Computed values

At the r2SCAN + a Boltzmann size-effect model level, MoB-type WB (single-crystalline, (110) top surface, I ∥ [1-10], specularity parameter p = 0 at all surfaces) (remark: not checked against measurements; its bulk resistivity comes from a calculation that missed its lab check) shows a film resistivity ρ at t = 5 nm, T = 295 K of 19.8 uOhm cm, a film resistivity ρ at t = 10 nm, T = 295 K of 16.5 uOhm cm and a film resistivity ρ at t = 20 nm, T = 295 K of 14.8 uOhm cm.

According to r2SCAN + a Boltzmann size-effect model, Cu2Lu (Imma) (monocrystalline, zero surface specularity, mean over crystallographic orientations) (remark: not checked against measurements; its bulk resistivity comes from a calculation that missed its lab check) has a film resistivity ρ at t = 5 nm, T = 295 K of 33.9 uOhm cm, a film resistivity ρ at t = 10 nm, T = 295 K of 27.0 uOhm cm, a film resistivity ρ at t = 20 nm, T = 295 K of 23.4 uOhm cm and a film resistivity ρ at t = 50 nm, T = 295 K of 21.4 uOhm cm.